## PbSi<sub>3</sub>CGe<sub>3</sub> in No. 156
PET-OMAD-S (machine-learned potential) results
B<sub>0</sub>: 76 GPa

## NiPd<sub>2</sub>Ta in No. 139
HISS results
B<sub>0</sub>: 245 GPa

## PtNi<sub>2</sub> in No. 164, on the lattice of Ir2Pt
PET-OMat-S (machine-learned potential) results
B<sub>0</sub>: 82 GPa

## Pt<sub>6</sub>Fe<sub>5</sub>Mn in No. 65, on the lattice of MnFe5Ni6
DFT-PBEsol results
remark: doubtful
B<sub>0</sub>: 435 GPa